Computed values

compound  system  functional  maximum bond angle θ(C-Ru-N) [degrees]
gaseous Ru(CO)3(NMe3)  name: tricarbonyl(trimethylamine)ruthenium  ωB97X-D3(BJ)  172
gaseous Ru(CO)4(N2)  name: tetracarbonyl(dinitrogen)ruthenium  ωB97X-D3(BJ)  180
gaseous Ru(CO)3(py)⁺  doublet, cation of: tricarbonyl(pyridine)ruthenium  ωB97X-D3(BJ)  180
gaseous Ru(CO)3(N2)  name: tricarbonyl(dinitrogen)ruthenium  ωB97X-D3(BJ)  174